DFT results

Measurements on InGaZnO4 (R-3m) find a band gap of 3.5 eV (single crystal). At the HSE06@PBE level, InGaZnO4 (Cm) shows a calculated E$_{gap}$ of 3.1 eV.
At the PBE0@PBE level, NaGaSe$_{2}$(101) surface (I4/mcm, #140) (d$_{slab}$ = 9.9 Å) shows a calculated E$_{gap}$ of 3.5 eV.
Experiment gives bulk FeAs2 (marcasite, Pnnm) a band gap of 0.2 eV. At the MS2 level, a (010)-oriented surface of löllingite (FeAs$_{2}$) (d$_{slab}$ = 18.0 Å) (remark: doubtful) shows a calculated E$_{gap}$ of 0.3 eV.
At the PBE+D3(BJ) level, Ga$_{2}$AlAs$_{3}$(010) surface (Imm2, #44) (d$_{slab}$ = 12.1 Å) shows a calculated E$_{gap}$ of 0.9 eV.